## amorphous phase of In-Ga-Zn-O with 2:3:1 cation stoichiometry, O atom (bonded to 3 In; 3.65 Å from the defect) at an O vacancy with one H 2.9 Å away (charge -1; as H on metal; the missing O was bonded to 1 In and 2 Ga; the metals nearest to the vacant site are Ga at 1.4 Å, Ga at 1.6 Å, In at 2.2 Å, Ga at 2.8 Å and Ga at 3.5 Å)
DFT-r2SCAN results
remark: not checked against measurements; a learned potential made the glass; metals trap two of the electrons, and in HSE06 such forms are almost never as stable as charge +1; without the cell's charged background, about 0.2 eV higher per unit of positive charge; with the core hole its sign may differ
initial-state O 1s binding-energy shift (relative to its element's mean in the defect-free film): -0.35 eV
initial-state O 1s binding-energy shift (relative to the same atom without the defect): 0.03 eV

## amorphous gallium-zinc oxide (1:2 Ga:Zn), Zn atom (bonded to 4 O; 3.48 Å from the defect) at an O vacancy (charge 0; the missing O was bonded to 1 Ga and 2 Zn; nearest metals Zn at 1.6 Å, Zn at 1.6 Å, Ga at 1.6 Å, Zn at 3.3 Å and Zn at 3.4 Å)
DFT-r2SCAN results
remark: such values missed their lab check; a learned potential made the glass
quadrupole coupling C_Q of ⁶⁷Zn: 36.5 MHz
field-gradient asymmetry η: 0.72

## beta-gallium sesquioxide (C2/m), Zn–Li defect pair (Zn_Ga–Li_i), charge +1, spin 1/2, on the Ga site with 4 O at a mean 1.84 Å, about C1 symmetry, nucleus: Ga with 4 O at 1.82 to 1.88 Å, 3.12 Å from the atom with the most spin
DFT-HSE06 results
remark: the isotropic part lacks core polarization
isotropic ⁶⁹Ga hyperfine coupling a: -33.4 MHz
axial ⁶⁹Ga hyperfine coupling b (A∥ = a + 2b): 0.69 MHz

## c-diindium trioxide, N at the O position (N_O), overall spin moment 0 μB when the defect charge is +5, 1 μB when it is +4
DFT-HSE06 results
remark: it has rearranged away from the named sites; an unsure charge correction; the same atoms are lower as another defect; such values missed their lab check
relaxation energy (charge +5, from the geometry of charge +4): 1.33 eV
Huang Rhys factor (charge +5, from the geometry of charge +4): 42
effective phonon energy (charge +5, along the +5/+4 configuration coordinate): 28 meV
relaxation energy (charge +4, from the geometry of charge +5): 1.43 eV
Huang Rhys factor (charge +4, from the geometry of charge +5): 46
effective phonon energy (charge +4, along the +5/+4 configuration coordinate): 28 meV

## (0001) surface of fluorinated α-Al2O3, 15.3 F atoms/nm², ligand transfer F* + TiCl4 → Cl* + TiFCl3, which hands Cl to a top Al atom (originally bonded to 3 O and 3 F; already with 2 Cl in place of as many F), periodic surface cell, 1.37 nm² in area
rev-vdW-DF2//r2SCAN+rVV10 results
remark: not checked against measurements; a surface atom is also pulled from its site
reaction energy (from the separated reactants to the adsorbed products, before desorption): 0.63 eV

## Ti2AlC (P63/mmc), Ir migration by the vacancy mechanism, on Al's site, paired with a vacancy of Al
optB86b-vdW on r2SCAN geometries results
remark: the same calculation in r2SCAN missed its lab check
activation energy of diffusion at a fixed vacancy concentration: 0.58 eV

## SiO2 on 4H-SiC(0001) and (000-1), C atom (bonded to 1 N at 1.58 Å and 3 Si at 1.90 to 2.04 Å; bonded to the added N; 1.3 Å into the 4H-SiC from the interface at the Si face (0001) of 4H-SiC) at a Si dangling bond (backed by three C) with N in place of the Si (charge 0; 1.1 Å into the 4H-SiC from the interface at the Si face (0001) of 4H-SiC) in a stack
HSE06 ΔSCF results
remark: atoms' shifts narrowly missed their lab check; one small model of the interface
core-level C 1s binding-energy shift (relative to the mean line inside the 4H-SiC without the defect): 1.51 eV

## amorphous indium-zinc oxide (1:2 In:Zn), O atom (bonded to 4 In; 3.76 Å from the defect) at an O vacancy holding two H (charge +2; as one H on metal and a hydroxyl; the missing O was bonded to 1 In and 3 Zn; nearest metals Zn at 1.7 Å, In at 1.9 Å, Zn at 2.2 Å, Zn at 2.7 Å and In at 3.3 Å)
DFT-r2SCAN results
remark: not checked against measurements; a learned potential made the glass; without the cell's charged background, about 0.2 eV higher per unit of positive charge; with the core hole its sign may differ
initial-state O 1s binding-energy shift (relative to its element's mean in the defect-free film): 0.07 eV
initial-state O 1s binding-energy shift (relative to the same atom without the defect): 0.12 eV